DFT results

Pd₂AgCd (No. 139)
functional: a learned potential, harmonic, on a structure that the potential relaxed and DFT didn't
frequency of the softest zone-centre optic mode with a machine-learning interatomic potential (negative when imaginary): 86 cm^-1
highest zone-centre mode wavenumber from an ML force field neglecting LO/TO splitting: 193 cm^-1
lowest phonon frequency at cell-doubling wavevectors from a machine-learning potential (negative if imaginary): 28 cm^-1
most negative phonon frequency (MLIP, 0 if no imaginary modes): 0 cm^-1
upper limit of the phonon spectrum predicted by an ML potential: 205 cm^-1
mean phonon frequency ⟨ω⟩ (MLIP): 132 cm^-1